DFT results

With HSE, we obtain for AgTa₂ (space group P1̄) a mean density of states in a window of roughly ±0.4 eV centred on E_F of 0.637 states/eV per atom.

Calculations on a W_Fe center in PtFe₃ (space group Pm3̄n) (site fraction 1/24) with r²SCAN yield a mean density of states in a window of roughly ±0.4 eV centred on E_F of 0.536 states/eV per atom, a DOS spin polarization near E_F of -45.10 %, a total spin moment m_s of the cell of 69.42 μB and a maximum spin magnetic moment on a single atom of 3.102 μB.

Calculations on AlMnSc₂C (space group C2/m) with GGA-PBEsol yield a mean density of states in a window of roughly ±0.4 eV centred on E_F of 0.433 states/eV per atom.

With HSE, we obtain for Zr₃Hf₉N₅F (space group P1̄) (near configuration) a mean density of states in a window of roughly ±0.4 eV centred on E_F of 0.385 states/eV per atom.